{"compound": "metathesis reaction IrF6 + SiH2Cl2 → IrClF5 + SiH2ClF in the gas phase", "method": "ωB97X-D3(BJ)", "ΔS_rxn at 298 K and 1 bar [J/(mol K)]": 20.7, "ZPE correction to ΔH_rxn [kJ/mol]": -0.3}
{"compound": "a stack of amorphous ZrO2 between TiN(001) electrodes", "system": "interface 1", "method": "DFT (r2SCAN)", "remark": "one small model of the interface; the same calculation in HSE06 failed its lab check", "oxide conduction band minimum relative to the Fermi level [eV]": 0.75}
{"compound": "quartz (SiO2)", "space_group": "No. 154", "system": "C–Mg defect pair (C_Si–Mg_Si), charge -1, C1 symmetry, local vibrational mode: the highest of 2, mainly a stretch of O-C", "method": "DFT (r2SCAN)", "remark": "its lab check passed, but had no case like this", "change in harmonic wavenumber when the defect's carbon-12 atom is replaced by carbon-13 [1/cm]": -44.0, "harmonic isotopic shift on replacing ¹⁶O with ¹⁸O at a site 1.22 Å from the defect's C [1/cm]": -31.1}
{"compound": "(benzene)(1,3-cyclohexadiene)ruthenium adsorbed on bare Ru(0001)", "system": "coverage 0.99 per nm², intact", "method": "r²SCAN+rVV10", "remark": "partly dissociated, with a bond stretched by over 18%; at best metastable, as a reacted form is lower in r2SCAN+rVV10", "energy cost of deforming the surface to its adsorbed geometry [eV]": 0.26, "distortion energy of the adsorbate, E_dist,ads [eV]": 5.48, "interaction energy between the distorted adsorbate and distorted surface [eV]": -8.34, "non-local dispersion part of the adsorption energy [eV]": -1.33}
{"compound": "beta-Si3N4", "system": "substitutional Pt on the Si site (Pt_Si), charge -4, Pt relaxed off the site", "method": "DFT (PBEsol)", "d(Pt–N) for the nearest N atom among the neighbours of Pt and of its original site [Å]": 2.04, "Pt–N bond-stretching force constant (closest N atom among the neighbours of Pt and of its original site) [eV/Å²]": 15.3, "d(Pt–N) for the 2nd closest N neighboring Pt or its starting site [Å]": 2.05, "Pt–N bond-stretching force constant k (2nd closest N among the neighbours of Pt and of its original site) [eV/Å²]": 11.4, "platinum–nitrogen separation (3rd closest N atom neighbouring Pt or its initial position) [Å]": 2.26, "Pt–N stretching force constant for the 3rd nearest N among the neighbors of Pt and of its initial site [eV/Å²]": 4.1}
{"compound": "reaction Ti(cyclo[CCHCHCHCHCH])(C6H6)* → Ti(C6H6)* + cyclo[CCHCHCHCHCH]* on Si-terminated C49-TiSi2(021) (axes a < c < b)", "method": "RPBE//rev-vdW-DF2", "remark": "this method puts whole depositions too far uphill", "energy change of the surface reaction, each species adsorbed on its own [eV]": -1.27}
{"compound": "OH on Al3Sc(111) with mixed Al/Sc termination", "system": "1.16 nm² cell", "method": "rev-vdW-DF2", "surface work function at 10.3 adsorbates/nm² [eV]": 2.62, "Δq_Bader per adsorbate (mean, negative for electron gain) at 10.3 nm⁻² [e]": -0.89, "surface work function at 13.8 adsorbates/nm² [eV]": 2.89, "Δq_Bader per adsorbate (mean, negative for electron gain) at 13.8 nm⁻² [e]": -0.87}
{"compound": "initially bare Pt(111), after adsorbing 1.2 Br per nm²", "system": "0.80 nm² cell", "method": "RPBE//r²SCAN+rVV10", "remark": "r2SCAN+rVV10 missed its lab check on level shifts; r2SCAN+rVV10's magnetism here may be an artefact", "φ [eV]": 5.14, "change in work function from the unmodified surface [eV]": -0.36}
{"compound": "bulk GaAs (F-43m) in which 3.12% of the gallium sites are occupied by cadmium (impurity density 6.9×10²⁰ cm⁻³)", "system": "periodic array of neutral dopants, at the undoped r2SCAN lattice, no spin-orbit coupling", "method": "DFT (r2SCAN)", "remark": "not checked against measurements", "shift of the valence band maximum on doping, referenced to the host atomic cores [eV]": 0.107, "band-unfolding weight of the VBM state [%]": 94, "atom-projected weight of Cd at the valence band edge E_V [%]": 2.9, "E_C(doped) − E_C(undoped) with the host cores aligned [eV]": 0.056, "Bloch spectral weight of the CB edge [%]": 94, "fraction of the conduction band edge state on cadmium [%]": 0.3}
{"compound": "TiN", "space_group": "Fm-3m", "system": "free-standing 0.37 nm thick (111) film, 3 atomic layers, both faces Ti-terminated", "method": "RPBE on rescaled r²SCAN geometries", "remark": "this method missed its lab check on elements' work functions", "electron work function [eV]": 4.36}
{"compound": "amorphous InGaZnO4 (cooled at 3 K/ps)", "method": "DD-PBE0", "remark": "a learned potential made the glass", "ε_∞": 3.63}
{"compound": "Mg2Ga", "space_group": "No. 190", "system": "r2SCAN structure", "method": "HSE06 + Boltzmann transport with a constant mean free path", "remark": "the same calculation in r2SCAN missed its lab check", "normal Hall coefficient at 295 K (low field along a, negative for n-type conduction) [×10⁻¹⁰ m³/C]": -0.132, "ordinary weak-field Hall coefficient at 295 K with the field along the c axis (negative for electron-like carriers) [×10⁻¹⁰ m³/C]": 2.25, "ordinary ⟨R_H⟩ (295 K, B → 0, orientation average) [×10⁻¹⁰ m³/C]": 0.661}
{"compound": "hcp Co", "space_group": "No. 194", "system": "substitutional Au atom (Au_Co)", "method": "RPBE", "remark": "this method missed its lab check", "P_min, lowest principal value of the elastic dipole tensor P_ij (P > 0 for expansion) [eV]": 9.1, "second-largest principal component of the elastic dipole tensor (positive if the defect expands the lattice) [eV]": 9.7, "P_1 (elastic dipole principal values ordered P_1 ≥ P_2 ≥ P_3, positive for dilatation of the crystal) [eV]": 9.7}
{"compound": "gas-phase reaction ZnHCl → Zn + HCl", "method": "ωB97M-V//PBE0-D3(BJ)", "remark": "not checked against measurements", "reaction enthalpy at 298 K [kJ/mol]": 116.7, "Gibbs free energy of reaction at 298 K and 1 bar [kJ/mol]": 86, "Gibbs free energy of reaction at 500 K and 1 bar [kJ/mol]": 65, "Gibbs free energy of reaction at 700 K and 1 bar [kJ/mol]": 44}
{"compound": "polar orthorhombic (Pca21) Hf0.5Zr0.5O2 with Si on 6.25% of the cation sites", "system": "(111) film at 0% biaxial strain, one quasi-random Hf15Zr15Si2O64 cell, uniform polarization reversal with oxygen crossing the cation planes, through Pbcm", "method": "DFT (r2SCAN)", "remark": "not checked against measurements", "energy barrier for polarization reversal [meV per formula unit]": 199.0, "end-point energy difference of the switching path (final minus initial) at fixed dopant arrangement [meV per formula unit]": 2.7, "spontaneous polarization P_s (half the switched charge along c) [μC/cm2]": 82.9}
{"compound": "threefold-coordinated Si atom (O_3≡Si•) near the interface of SiO2 on Si(001) (model 2)", "system": "2.6 Å into the amorphous SiO2 from interface 1, total charge 0, reaction: Si• + H2O → Si-OH + H", "method": "r²SCAN+rVV10 + transition-state theory with a kT/h prefactor", "remark": "one path at one site in one model; not checked against measurements", "common logarithm of the forward rate coefficient in s⁻¹, with zero-point correction, at 125 °C": 2.6, "common logarithm of the forward rate coefficient in s⁻¹, with zero-point correction, at 400 °C": 7.1, "base-10 logarithm of the reverse rate constant (s⁻¹) including zero-point energy at 125 °C": -5.8, "base-10 logarithm of the reverse rate constant (s⁻¹) including zero-point energy at 400 °C": 2.1}
{"compound": "bis(N,N'-diisopropylacetamidinato)nickel adsorbed on hydroxylated α-Al2O3(0001), with 15.3 bridging OH per nm²", "system": "coverage 0.73 per nm², intact", "method": "r²SCAN+rVV10", "shortest O-H···N hydrogen bond length, from surface H to acceptor N [Å]": 2.34, "maximum change in Ni–N bond length upon adsorption [Å]": 0.030, "maximum change in C–N bond length upon adsorption [Å]": 0.016}
{"compound": "a-In–Ga–Zn–O with cation ratio In:Ga:Zn = 2:1:2", "system": "In atom (bonded to 5 O; 3.32 Å from the defect) at interstitial H (charge -1; as H on metal; nearest metals In at 1.9 Å, In at 2.0 Å, Zn at 3.1 Å, Zn at 3.2 Å and In at 3.3 Å)", "method": "DFT (r2SCAN)", "remark": "such values missed their lab check, which had only other elements; a learned potential made the glass; the structure isn't a minimum in HSE06; usually not the lowest form at this charge", "C_Q(¹¹⁵In) [MHz]": 274, "asymmetry parameter of the nuclear quadrupole interaction": 0.72}
{"compound": "gas-phase dissociative ionization e⁻ + GaMeF2 → GaF2 + CH3⁺ + 2 e⁻", "method": "PBE0-D3(BJ)//ωB97X-D3(BJ)", "remark": "not checked against measurements", "thermodynamic threshold energy at 0 K [eV]": 13.22}
{"compound": "a shorted capacitor of wurtzite AlN (0001) between Ti(0001) electrodes", "system": "8 cation planes thick, hcp Ti strained to fit the film, single domain", "method": "r²SCAN+rVV10", "remark": "not checked against measurements", "average out-of-plane polar off-centering of cations relative to anions in the bulk [Å]": 0.59}
{"compound": "cleavage of the AlH2–H bond in gas-phase AlH3", "method": "ωB97M-V//ωB97X-D3(BJ)", "remark": "not checked against measurements", "ΔE_diss(0 K) [eV]": 3.64}
{"compound": "isolated neutral Mo–Os atom pair", "system": "lowest electronic state found, spin-unrestricted", "method": "scalar-relativistic MP2", "remark": "unlike r2SCAN's", "net number of unpaired electrons at 0.6 Å": 2, "net number of unpaired electrons at 1.2 Å": 2}
{"compound": "gaseous InClBr2", "system": "name: dibromochloroindium", "method": "PBE0-D3(BJ)//ωB97X-D3(BJ)", "remark": "not checked against measurements", "vertical ionization energy [eV]": 10.62, "first adiabatic ionization energy [eV]": 10.16, "EA (vertical) [eV]": 1.28, "adiabatic EA [eV]": 2.45, "vertical detachment energy of the anion [eV]": 3.36}
{"compound": "amorphous phase of Al3O3N", "system": "reaction Al-N + H2O → Al-OH + H-N of one molecule with one Al-N bond, at one 1.87 Å bond picked for a low transition state, with the attacked Al bonded to 3 O and 1 N, and the leaving N to 4 Al at angles of 87°, 116° and 129° to the bond", "method": "transition-state theory on r²SCAN+rVV10", "remark": "not checked against measurements; a learned potential made the glass; other bonds change too; includes the molecule's move from another atom, where it may react more easily; rough, as the saddle's unstable mode wasn't resolved; the attacked bond doesn't fully break; no tunnelling or back reaction", "log10(A/s⁻¹) at 25 °C (ZPE term included in A)": 14.2, "log10(A/s⁻¹) at 400 °C (ZPE term included in A)": 13.6, "log10(A/s⁻¹) at 900 °C (ZPE term included in A)": 13.4}
{"compound": "reaction of HBr with In(OH)2(H2O)–PH2 (model compound for InP) that cleaves the In–P linkage in aqueous solution", "system": "3 further explicit waters, etchant at 1 mol/L, its parts already together, a path on which the metal first binds the new group", "method": "r²SCAN-D4/SMD//B3LYP-D4", "remark": "this method missed its lab check; a lower path may exist; the metal has fewer neighbors than in many solids, so may react far more easily than its film; the metal may hold too few waters; ωB97M-V's barriers on metals are below measured ones", "overall free-energy barrier ΔG‡ (25 °C, largest climb from the reactants or any earlier minimum) [kJ/mol]": 117.6, "decadic logarithm of the Eyring–Polanyi rate per bond in s⁻¹ at 25 °C with the pre-formed etchant complex at 1 mol dm⁻³": -7.8}
{"compound": "In2O3 (amorphous)", "system": "H on metal at an O vacancy holding two H (charge 0)", "method": "DFT (r2SCAN)", "remark": "such values missed their lab check, which had only other elements; a learned potential made the glass; some sites aren't minima in HSE06; some sites include a lasting rearrangement of the glass", "mean abs(C_Q) for ²H over 8 sites [MHz]": 0.053, "min. absolute ²H QCC (C_Q, 8 sites) [MHz]": 0.045, "maximum magnitude of the ²H quadrupolar coupling constant C_Q over 8 sites [MHz]": 0.068, "1σ scatter of absolute ²H C_Q values over 8 sites [MHz]": 0.007}
{"compound": "gaseous In(OiPr)", "system": "name: isopropoxoindium", "method": "ωB97M-V//ωB97X-D3(BJ)", "O 2p weight in the hole orbital created by vertical ionization [%]": 51, "In 5s weight in the hole orbital created by vertical ionization [%]": 22, "In 5p weight in the hole orbital created by vertical ionization [%]": 10, "C 2p weight in the hole orbital created by vertical ionization [%]": 8, "H 1s weight in the hole orbital created by vertical ionization [%]": 4, "RMS radius of the orbital vacated by vertical ionization [Å]": 2.0}
{"compound": "pristine InP (110) facet", "system": "Br atom (bonded to In of the surface) of reacted HBr (split into Br (on In) and H (on P)), coverage 0.68 per nm²", "method": "r²SCAN ΔSCF on r²SCAN+rVV10 geometries", "remark": "its lab check passed, but had no case like this; other products may be lower", "bromine 3d5/2 ionisation energy referred to the adsorbate-free surface's vacuum level after calibration against a single measured line [eV]": 72.87}
{"compound": "Y_Hf + V_O complex at the (010)-plane 180° domain wall in Pca2₁ orthorhombic HfO2", "system": "with the tetragonal pattern reversed and the polar layers in register, which is locally Pbca, charge +1, defect at (0, 0, 0) and (-0.25, -0.25, -0.25) of the non-polar parent's cell, 3-fold O site, one defect per 53 Å² of wall", "method": "LDA on r²SCAN+rVV10 geometries", "remark": "not checked against measurements; uncorrected for its images' field, which can attract the wall", "defect–domain-wall binding energy (positive = attractive) [eV]": -0.013, "defect energy offset between the two domains, magnitude [eV]": 0.653}
{"compound": "Si", "system": "Fe interstitial (Fe_i), in its lowest form at each charge", "method": "DFT (r2SCAN)", "trace of the relaxation volume tensor for q = +1, E_F at the VBM [Å³]": 3.8, "relaxation volume (charge state +1, electron reservoir at the CBM) [Å³]": 0.9, "formation energy shift per percent of tensile biaxial (001) strain, q = +1, at E_F = E_V [meV/%]": -29, "rate of change of the formation energy with uniaxial-stress tensile strain along [110], q = +1, Fermi energy at the valence band edge, lowest value over orientations [meV/%]": -16, "maximum strain derivative of the defect formation energy over orientations, uniaxial tension along [110], charge state +1, Fermi level at the VBM [meV/%]": -11}
{"compound": "C2H4⁺ + Ru⁻ ion-pair channel in gas-phase electron–Ru(C2H4) collisions", "method": "CCSD(T)//ωB97X-D3(BJ)", "remark": "not checked against measurements; an atom's spin-orbit lowering may be too small", "thermodynamic threshold energy at 0 K [eV]": 10.89}
{"compound": "bare W(110) surface", "system": "O atom (in C4H10AlO; bonded to C and Al, and to W of the surface) of reacted AlMe2(OiPr) (split into C4H10AlO (on W) and CH3 (on W)), coverage 0.88 per nm²", "method": "RPBE ΔSCF on r²SCAN+rVV10 geometries", "remark": "its lab check passed, but had no case like this; other products may be lower", "O 1s core-level binding energy (CLBE, Fermi-level reference, aligned to one measured peak) [eV]": 531.59}